Calculated properties

Within DFT (PBE), RbCaCl3 (Pnma) is found to have an energy of formation of -2.30 eV per atom. PbHgF<sub>4</sub> (Fddd) was studied in DFT (r2SCAN), where its energy of formation equals -2.09 eV per atom. Within r2SCAN+U, U4O11 (Cmmm) is found to have an energy of formation of -3.25 eV per atom. NiCr<sub>2</sub>O<sub>4</sub> (nickel chromite) (C2/m) was studied in DFT (r2SCAN), where its energy of formation equals -2.05 eV per atom. Experiment gives NiCr2O4 (cubic, Fd-3m) a formation enthalpy of -1375.7 kJ/mol (298 K). ZnS<sub>2</sub>O<sub>7</sub> (zinc disulfate) (C2) was studied in hybrid DFT (HSE06), where its energy of formation equals -1.35 eV per atom. sulvanite Cu<sub>3</sub>NbTe<sub>4</sub> was studied in r2SCAN+D4, where its energy of formation equals -0.33 eV per atom. Ca<sub>3</sub>Bi<sub>6</sub>Te<sub>2</sub>Cl<sub>8</sub> (C2/m) (ISPIN = 1) was studied in r2SCAN+rVV10, where its energy of formation equals -1.51 eV per atom. Within DFT (PBE), B33 nitinol (Cmcm) is found to have an energy of formation of -0.41 eV per atom. As measured, TiNi (phase not stated) has a formation enthalpy of -66.53 kJ/mol (298 K). Within r2SCAN+U, CoBrCl (Pmn2<sub>1</sub>) is found to have an energy of formation of -0.82 eV per atom. Within DFT (r2SCAN), CsNb<sub>4</sub>O<sub>6</sub> (P4/mmm) is found to have an energy of formation of -2.41 eV per atom. TaAsF<sub>8</sub> (P2<sub>1</sub>/m) was studied in r2SCAN+D4, where its energy of formation equals -2.97 eV per atom. Bi<sub>3</sub>O<sub>4</sub>Cl (C2/c) was studied in r2SCAN+rVV10, where its energy of formation equals -1.41 eV per atom. Within r2SCAN+U+rVV10, RbNiWCl<sub>6</sub> (Pmma) is found to have an energy of formation of -1.28 eV per atom. berlinite aluminum phosphate was studied in hybrid DFT (HSE06), where its energy of formation equals -2.78 eV per atom. Experimentally, it has a formation enthalpy of -1733 kJ/mol, or -2.9936 eV/atom (hexagonal, 298 K). Within r2SCAN+U, ZnNi<sub>2</sub>F<sub>9</sub> (P1) is found to have an energy of formation of -1.86 eV per atom. Within DFT (r2SCAN), tetragonal CeCo4B4 (P42/nmc, tetragonal) is found to have an energy of formation of -0.39 eV per atom. Within DFT (r2SCAN), Pd<sub>15</sub>Tl<sub>3</sub>Bi<sub>2</sub> (P4/mmm) is found to have an energy of formation of -0.25 eV per atom. Within DFT (r2SCAN), TiCo<sub>3</sub>B<sub>2</sub> (P6/mmm) (ISPIN = 1) is found to have an energy of formation of -0.36 eV per atom. Within DFT (PBE), La<sub>3</sub>MnN<sub>5</sub> (I4/mcm) is found to have an energy of formation of -1.05 eV per atom. Within DFT (r2SCAN), RbNbO3 (I4/m) is found to have an energy of formation of -2.63 eV per atom. ZnBe<sub>3</sub>Se<sub>4</sub> (I-42m) was studied in hybrid DFT (HSE06), where its energy of formation equals -0.90 eV per atom. Within DFT (PBE), NaCr2F6 (P-31c) is found to have an energy of formation of -2.54 eV per atom. Rb<sub>2</sub>CaO<sub>2</sub> (Ibam) was studied in r2SCAN+rVV10, where its energy of formation equals -1.91 eV per atom. hcp Ge (P63/mmc) was studied in DFT (r2SCAN), where its energy of formation equals 0.57 eV per atom. Within r2SCAN+U, Li<sub>5</sub>V<sub>2</sub>Si<sub>2</sub>O<sub>10</sub> (Pmm2) is found to have an energy of formation of -2.61 eV per atom. Within DFT (r2SCAN), Li<sub>3</sub>Mn<sub>4</sub>Ni<sub>4</sub>Ge<sub>4</sub> (I-42m) is found to have an energy of formation of -0.34 eV per atom. pyrochlore Tl<sub>2</sub>Mn<sub>2</sub>O<sub>7</sub> was studied in r2SCAN+U, where its energy of formation equals -1.43 eV per atom. Within DFT (r2SCAN), TlLaO3 (R-3) is found to have an energy of formation of -2.17 eV per atom. Within DFT (PBE), monoclinic MgNiMn2F8 (P2, monoclinic) is found to have an energy of formation of -2.46 eV per atom. Ca<sub>5</sub>Sb<sub>4</sub> (Cmce) was studied in r2SCAN+rVV10, where its energy of formation equals -1.19 eV per atom. Within r2SCAN+rVV10, D4-ordered silver antimony telluride is found to have an energy of formation of -0.10 eV per atom. When AgSbTe2 (Fm-3m) is measured, the formation enthalpy is -44.5 kJ/mol (298 K, EMF). Within HSE06+D3, KCuGaF<sub>6</sub> (P-42<sub>1</sub>m) is found to have an energy of formation of -2.51 eV per atom.